Calculated properties

Within r2SCAN meta-GGA, Pt3ZnB [C2/m] is found to have a plasma energy ħω_p of 5.69 eV, a square root of the mean-square Fermi velocity of 7.77 ×10⁵ m/s, a resistivity–mean free path product (ρλ) of 12.4 ×10⁻¹⁶ Ω m², a minimum plasma energy ħω_p of 4.60 eV, a Drude plasma energy (maximum over directions) of 6.40 eV and a resistivity scaling figure of merit ρλ for the best axis of 10.0 ×10⁻¹⁶ Ω m².